Simulation summary

Formula, Space group, System, Method, Result
trigonal VW3S7Te, P3m1, -, HISS, largest spin moment on one atom 1.196 μB
trigonal TaOsAgO6, P312, +1% biaxial strain in the (0001) plane, DFT (LDA), density of states within about 0.2 eV of the Fermi level 0.612 states/eV per atom; spin polarisation near the Fermi level 3.65 %; largest spin moment on one atom 0.527 μB
rhombohedral MnTiBr6, R-3, -, PBEsol+SOC, "largest spin moment on one atom 4.312 μB; largest orbital moment on one atom, in size 0.013 μB"
hexagonal Cu6InSn, P-6m2, on the lattice of Ag6InSn, DFT (LDA), density of states within about 0.2 eV of the Fermi level 0.381 states/eV per atom
CrAgTe4, P2/m, -, MACE-MPA-0 (machine-learned potential), volume 28.8 Å³ per atom
NaScTe2, R-3m, -, hybrid DFT (HSE06), mean electron effective mass 0.55 electron masses
orthorhombic Zr3Bi2P, Cmcm, -, PET-OMAD-S (machine-learned potential), bulk modulus 106 GPa
β-indium monoselenide, -, at 1 GPa, DFT (LDA), lowest optical phonon at the zone centre (negative if imaginary) 22.04 cm⁻¹
Pb2Be2S3Se, R3m, -, DFT-PBEsol, hole mass (harmonic mean over directions) 0.376 m_e
orthorhombic Zr2B3, Cmcm, "+2% uniaxial strain along [001], other dimensions held", vdW-DF2, density of states within about 0.2 eV of the Fermi level 0.388 states/eV per atom
rhombohedral CsRbBr2Cl4, R-3m, -, DFT (r2SCAN), elastic constant C33 39.81 GPa; elastic constant C44 5.19 GPa; Poisson's ratio (Hill average) 0.291; longitudinal speed of sound in a polycrystal 2.576 km/s; transverse speed of sound in a polycrystal 1.399 km/s; elastic Debye temperature 146.1 K
tetragonal ZrPd8, I4/mmm, -, DFT (LDA), calculated band gap 0.00 eV